Computed values

According to rev-vdW-DF2, the reaction Co(Me-amd)2* → Co(Me-amd)* + Me-amd* on Si-terminated CoSi2(111) precovered with 8.1 H per nm² (1.49 nm² cell, Me-amd: N,N'-dimethylacetamidinate) (remark: this method missed its lab check on clean surfaces' barriers; it may split as it lands; the layer has a lower arrangement that the search missed; the saddle has no imaginary mode on a rigid slab) has a barrier height from the adsorbed reactant to the transition state of 0.51 eV.
At the r2SCAN on r2SCAN+rVV10 geometries level, the reaction Nb-O + NH3 → Nb-NH2 + H-O of one molecule with one Nb-O bond in a-Nb2O5 (one representative site, d(Nb–O) = 2 Å, ∠Nb–O–Nb = 148°, attacked Nb bound to 6 O, leaving O to 2 Nb) (remark: not checked against measurements; a learned potential made the glass; other bonds change too; the search is unsure in glasses with a metal) shows a reactant complex energy with respect to the isolated molecule and the empty glass of -0.67 eV.